Simulation summary

* Sr2Ca2SbBiO [I4mm], +2% uniaxial strain along [001]: PBEsol (remark: doubtful: two programs disagree under PBEsol) mean electronic dielectric constant ε$_∞$ 9.578, n$_∞$ (orientational average) 3.095